Simulation summary

## BiOCl (bismuth oxychloride), atomically thin sheet
PBEsol results
electron affinity: 4.6 eV

## Ag2BrI, atomically thin sheet
PBEsol results
remark: doubtful
electron affinity: 4.3 eV

## NbSe2Cl2, atomically thin sheet, +1% in-plane uniaxial strain perpendicular to the shortest lattice vector
HLE17 results
electron affinity: 5.5 eV

## AlSe (aluminum monoselenide), atomically thin sheet, both in-plane lattice constants changed by -2%
r²SCAN results
electron affinity: 3.8 eV

## SnS2 (tin disulfide), atomically thin sheet, both in-plane lattice constants changed by +1%
LDA results
electron affinity: 5.5 eV

## TiSn3Se8, atomically thin sheet, uniaxially strained in-plane by +1.5%, normal to a shortest lattice vector, remaining dimensions unchanged
r2SCAN+D3(BJ) results
electron affinity: 5.9 eV

## GeSbGaTe4, atomically thin sheet
HSE06 results
remark: doubtful
electron affinity: 4.6 eV

## NbReSe4, atomically thin sheet
rev-vdW-DF2 results
electron affinity: 4.2 eV

## Bi2Te3 (bismuth telluride), atomically thin sheet
PBEsol results
electron affinity: 4.2 eV

## TiS2 (titanium disulfide), atomically thin sheet
r²SCAN results
electron affinity: 5.7 eV

## ZrSSe, sheet
r²SCAN results
remark: doubtful
electron affinity: 5.6 eV

## WMoS3Te, sheet, +0.8% biaxial strain in its plane
HSE06@PBE results
remark: doubtful
electron affinity: 4.3 eV

## InSe (indium monoselenide), atomically thin sheet, ε = +1.6% along the shortest lattice translation, zero transverse strain
r²SCAN results
electron affinity: 4.4 eV

## NpSO5, atomically thin sheet
HSE06 results
electron affinity: 5.3 eV

## In3GaTe4, sheet, +0.75% uniaxial strain along a shortest lattice vector
r²SCAN results
remark: doubtful
electron affinity: 4.0 eV

## Ge2SeTe, sheet, +3% uniaxial strain along a shortest lattice vector
PBEsol results
remark: doubtful
electron affinity: 3.9 eV